[r2SCAN ΔSCF on r2SCAN+rVV10 geometries] low-cristobalite SiO2 (101) facet terminated by single silanols at 4.9/nm², C atom (in C2H6NSb; bonded to 3 H and N; one of 2 alike) of the adsorbed product of the step O-Sb(NMe2)2* + H → O-Sb(NMe2)* + HNMe2 (earlier: Sb(NMe2)3 binds at O-H and loses NMe2 as HNMe2), coverage 0.61 per nm² (remark: not checked against measurements; the product may have lower forms; less sure, as electrons probably drifted into a level that the hole pulls down): core-level C 1s binding-energy shift (relative to C bonded to 3 H and N in gaseous Sb(NMe2)3) = 0.00 eV, final-state (screening) part of the C 1s shift (relative to C bonded to 3 H and N in gaseous Sb(NMe2)3) = -0.60 eV